| compound | case | theory | remark | result |
|---|---|---|---|---|
| a-In–Ga–Zn–O with cation ratio In:Ga:Zn = 1:2:1 | O atom (bonded to 2 In and 2 Zn; 3.10 Å from the defect) at an O vacancy with one H 3.9 Å away (charge -1; as H on metal; the missing O was bonded to 2 Ga and 1 Zn; the metals nearest to the vacant site are Ga at 1.3 Å, Ga at 2.1 Å, In at 2.1 Å, Ga at 3.3 Å and Ga at 3.4 Å) | HSE06 on r2SCAN geometries | such values missed their lab check; a learned potential made the glass; metals trap two of the electrons, and in HSE06 such forms are almost never as stable as charge +1 | ¹⁷O QCC (C_Q) 4.26 MHz |
| amorphous In-Ga oxide (In:Ga = 1:2) | O atom (bonded to 1 In and 2 Ga at 1.82 to 2.19 Å), defect-free, quenched sample 7 | LAK on r2SCAN geometries | such values missed their lab check; a learned potential made the glass | ¹⁷O QCC (C_Q) 4.62 MHz |
| Ga2O3 in the amorphous phase | O atom (neighbours Ga at 1.82 Å (which has 4 O), Ga at 1.86 Å (4 O), Ga at 2.13 Å (5 O); 3.87 Å from the defect) at an O vacancy holding one H (charge -1; as H on metal; the missing O was bonded to 3 Ga; nearest metals Ga at 1.7 Å, Ga at 1.9 Å, Ga at 2.1 Å, Ga at 3.1 Å and Ga at 3.3 Å) | LAK on r2SCAN geometries | such values missed their lab check; a learned potential made the glass; metals trap two of the electrons; includes a lasting rearrangement of the glass | ¹⁷O QCC (C_Q) 4.01 MHz; EFG asymmetry parameter η 0.75 |
| amorphous In-Zn oxide (In:Zn = 2:1) | O atom (bonded to 3 In and 1 Zn; 2.81 Å from the defect) at interstitial H (charge -1; as H on metal; nearest metals In at 1.9 Å, In at 2.0 Å, Zn at 2.9 Å, In at 3.1 Å and In at 3.1 Å) | HSE06 on r2SCAN geometries | such values missed their lab check; a learned potential made the glass; usually not the lowest form at this charge | ¹⁷O QCC (C_Q) -2.17 MHz |
| non-crystalline Ga-Zn oxide of metal composition Ga:Zn = 2:1 | O atom (bonded to 3 Ga at 1.81 to 1.94 Å), defect-free, quenched sample 4 | LAK on r2SCAN geometries | such values missed their lab check; a learned potential made the glass | ¹⁷O QCC (C_Q) 5.40 MHz |
| a-In–Ga–Zn–O with cation ratio In:Ga:Zn = 2:3:1 | O atom (bonded to 1 In and 2 Ga; 2.66 Å from the defect) at an O vacancy (charge +2; the missing O was bonded to 2 In and 1 Ga; nearest metals In at 2.1 Å, In at 2.4 Å, Ga at 2.8 Å, Ga at 3.1 Å and Zn at 3.3 Å) | DFT-r2SCAN | such values missed their lab check; a learned potential made the glass; includes a lasting rearrangement of the glass | ¹⁷O QCC (C_Q) 4.83 MHz; EFG asymmetry parameter η 0.44 |
| amorphous Ga-Zn oxide (Ga:Zn = 1:5) | O atom (bonded to 4 Zn; 2.72 Å from the defect) at interstitial H (charge -1; as a hydroxyl; nearest metals Zn at 2.3 Å, Zn at 2.3 Å, Zn at 2.4 Å, Zn at 2.6 Å and Zn at 2.9 Å) | DFT-r2SCAN | such values missed their lab check; a learned potential made the glass; it may ionize in a larger cell; metals trap two of the electrons, and in HSE06 such forms are almost never as stable as charge +1; includes a lasting rearrangement of the glass; the sign means little, as η is near 1 | ¹⁷O QCC (C_Q) 1.74 MHz; EFG asymmetry parameter η 0.98 |
| non-crystalline Ga-Zn oxide of metal composition Ga:Zn = 5:1 | O atom (bonded to 2 Ga and 2 Zn; 2.59 Å from the defect) at an O vacancy holding two H (charge +2; as one H on metal and a hydroxyl; the missing O was bonded to 2 Ga and 1 Zn; nearest metals Ga at 1.8 Å, Ga at 2.1 Å, Zn at 2.5 Å, Ga at 2.9 Å and Ga at 3.1 Å) | LAK on r2SCAN geometries | such values missed their lab check; a learned potential made the glass | ¹⁷O QCC (C_Q) 3.22 MHz |